Calculated properties

- InGaZnO4 in the amorphous phase, O atom (of a hydroxyl; neighbours Ga at 2.02 Å (which has 6 O), In at 2.23 Å (5 O), In at 2.48 Å (5 O); H at 0.981 Å; 0.98 Å from the defect) at interstitial H (charge +1; as a hydroxyl; nearest metals In at 2.3 Å, Ga at 2.4 Å, In at 2.5 Å, Ga at 2.6 Å and Ga at 2.9 Å): r2SCAN with a full core hole (remark: such values missed their lab check; a learned potential made the glass) shift of the onset of the O K-edge absorption (relative to the same atom without the defect) 1.96 eV, shift of the centroid of the O K-edge absorption (relative to the same atom without the defect) 1.07 eV